Simulation summary

AgAuCuSn (space group P2$_1$/m) was studied in r²SCAN+SOC, where its density of states within about 0.2 eV of the Fermi energy equals 0.281 states/eV per atom.